At the r2SCAN+rVV10 level, Hf(OtBu)4 adsorbed on β-Si3N4(0001) with 6.0 F and 6.0 NH per nm² (not dissociated, surface concentration 0.67E14 cm-2) shows a shortest nonbonded distance from adsorbate H to surface F of 2.36 Å, a largest change in Hf-O bond length on adsorption of 0.029 Å and a largest change in C-O bond length on adsorption of 0.012 Å.